DFT results

We ran r2SCAN on Ba2Pd4Zn3Ga (space group No. 115) and found that its density is 7.600 g/cm³, its mean distance to the nearest neighbour is 2.738 Å, its lattice constant a is 4.520 Å and its mean distance from the Pd site to its first shell of neighbours is 2.591 Å.
When copper vanadium selenide (space group No. 31) is calculated with r2SCAN, the density is 5.558 g/cm³, the mean distance to the nearest neighbour is 2.344 Å, the lattice constant a is 7.703 Å, the lattice constant b is 6.682 Å, the lattice constant c is 6.471 Å and the shortest distance from Cu to another atom is 2.392 Å.
We ran r2SCAN on RuPd2NiSi4 (space group Pm) and found that its density is 7.349 g/cm³, its mean distance to the nearest neighbour is 2.380 Å, its lattice constant a is 5.560 Å, its lattice constant b is 3.156 Å, its lattice constant c is 6.244 Å and its β of the conventional cell is 90.28 °.
We ran r2SCAN on indium nitride (space group No. 194) and found that its density is 8.211 g/cm³, its mean distance to the nearest neighbour is 2.355 Å, its lattice constant a is 3.263 Å, its lattice constant c is 5.652 Å and its shortest distance from In to another atom is 2.355 Å. When InN (P63mc) is measured, the density is 6.81 g/cm³ (298 K).
When Ti3PtS6Se2 (space group P3m1) is calculated with r²SCAN+D3(BJ), the density is 4.713 g/cm³, the mean distance to the nearest neighbour is 2.434 Å, the lattice constant a is 3.477 Å, the lattice constant c is 23.19 Å and the mean distance from the Ti site to its 6 nearest neighbours is 2.451 Å.
When AgHgInTe3 (space group No. 8) is calculated with r2SCAN, the density is 6.449 g/cm³, the mean distance to the nearest neighbour is 2.787 Å, the lattice constant a is 15.26 Å, the lattice constant b is 4.604 Å, the lattice constant c is 6.538 Å and the β of the conventional cell is 115.4 °.
We ran PBEsol on Mg2Hg2S3Se (space group No. 35) and found that its density is 5.238 g/cm³, its mean distance to the nearest neighbour is 2.490 Å, its lattice constant a is 8.311 Å, its lattice constant b is 8.335 Å, its lattice constant c is 5.720 Å and its mean distance from the Hg site to its 4 nearest neighbours is 2.575 Å.
We ran r2SCAN on Ta2Mo8AlNi (space group No. 2) and found that its density is 10.80 g/cm³, its mean distance to the nearest neighbour is 2.663 Å, its lattice constant a is 5.159 Å, its lattice constant b is 6.375 Å, its lattice constant c is 6.872 Å and its mean distance from the Ta site to its 14 nearest neighbours is 2.924 Å.
When AgCNSe (space group Pnnm) is calculated with r2SCAN, the density is 3.960 g/cm³, the mean distance to the nearest neighbour is 1.585 Å, the lattice constant a is 7.269 Å, the lattice constant b is 11.33 Å, the lattice constant c is 4.334 Å and the mean distance from the Se site to its first shell of neighbours is 1.810 Å.
When MgSn2Se2Te (space group No. 42) is calculated with PBEsol, the density is 5.782 g/cm³, the mean distance to the nearest neighbour is 2.888 Å, the lattice constant a is 5.940 Å, the lattice constant b is 17.82 Å, the lattice constant c is 5.939 Å and the mean distance from the Mg site to its 6 nearest neighbours is 2.916 Å.
We ran r2SCAN on Zr2PdAg3Al2 (space group No. 156) and found that its density is 7.614 g/cm³, its mean distance to the nearest neighbour is 2.692 Å, its lattice constant a is 4.434 Å, its lattice constant c is 8.534 Å and its mean distance from the Ag site to its 11 nearest neighbours is 2.855 Å.
We ran r2SCAN on NaLaCo4O8 (space group No. 216) and found that its density is 5.748 g/cm³, its mean distance to the nearest neighbour is 1.972 Å, its lattice constant a is 8.469 Å and its mean distance from the La site to its 4 nearest neighbours is 2.188 Å.
When Hf3ScSb2 (space group No. 115) is calculated with r2SCAN, the density is 10.45 g/cm³, the mean distance to the nearest neighbour is 2.893 Å, the lattice constant a is 4.054 Å, the lattice constant c is 7.966 Å and the mean distance from the Sb site to its 9 nearest neighbours is 2.955 Å.
When NaFe2BiO6 (space group No. 146) (antiferromagnetic order between adjacent (0001) planes) is calculated with r2SCAN, the density is 6.678 g/cm³ and the mean distance to the nearest neighbour is 1.957 Å.
We ran r²SCAN+D3(BJ) on NbWZr2S8 (space group No. 156) and found that its density is 4.825 g/cm³, its mean distance to the nearest neighbour is 2.505 Å, its lattice constant a is 3.399 Å, its lattice constant c is 24.61 Å and its mean distance from the Nb site to its 6 nearest neighbours is 2.489 Å.
When Sr2MgSn3 (space group No. 8) is calculated with r2SCAN, the density is 5.023 g/cm³, the mean distance to the nearest neighbour is 3.072 Å, the lattice constant a is 11.89 Å, the lattice constant b is 4.828 Å, the lattice constant c is 7.942 Å and the β of the conventional cell is 126.3 °.
We ran r2SCAN on Al2Co (space group No. 141) and found that its density is 4.578 g/cm³, its mean distance to the nearest neighbour is 2.443 Å, its lattice constant a is 2.735 Å, its lattice constant c is 21.89 Å and its mean distance from the Co site to its 12 nearest neighbours is 2.540 Å.
We ran r2SCAN on SnPb3SSe3 (space group No. 107) and found that its density is 7.350 g/cm³, its mean distance to the nearest neighbour is 2.927 Å, its lattice constant a is 6.097 Å, its lattice constant c is 12.27 Å and its mean distance from the Pb site to its 6 nearest neighbours is 3.061 Å.
We ran PBEsol on Rb2AgCuTe2 (space group P-6m2) and found that its density is 5.188 g/cm³, its mean distance to the nearest neighbour is 3.008 Å, its lattice constant a is 4.600 Å, its lattice constant c is 10.44 Å and its mean distance from the Rb site to its 12 nearest neighbours is 3.723 Å.
When SrMnSO6 (space group No. 149) is calculated with HSE06, the density is 4.308 g/cm³, the mean distance to the nearest neighbour is 1.775 Å, the lattice constant a is 4.743 Å, the lattice constant c is 5.353 Å and the mean distance from the S site to its 6 nearest neighbours is 1.658 Å.
When Cu4Cl2IBr (space group I-4) is calculated with HSE06, the density is 4.799 g/cm³, the mean distance to the nearest neighbour is 2.424 Å, the lattice constant a is 5.675 Å, the lattice constant c is 11.43 Å and the mean distance from the Cu site to its 4 nearest neighbours is 2.466 Å.
We ran PBEsol on Cr2TiVN4 (space group No. 8) and found that its density is 6.218 g/cm³, its mean distance to the nearest neighbour is 2.013 Å, its lattice constant a is 18.96 Å, its lattice constant b is 2.927 Å, its lattice constant c is 5.004 Å and its β of the conventional cell is 95.36 °.
When HfZr3O8 (space group C222) is calculated with r2SCAN, the density is 5.637 g/cm³, the mean distance to the nearest neighbour is 2.065 Å, the lattice constant a is 5.665 Å, the lattice constant b is 10.65 Å, the lattice constant c is 5.665 Å and the mean distance from the Zr site to its 6 nearest neighbours is 2.100 Å.
We ran PBEsol on NaH (space group Fm-3m) and found that its density is 1.447 g/cm³, its mean distance to the nearest neighbour is 2.397 Å, its lattice constant a is 4.794 Å and its mean distance from the Na site to its 6 nearest neighbours is 2.397 Å. As measured, it has a density of 1.36 g/cm³ (298 K) and a = 4.89 Å (rock salt).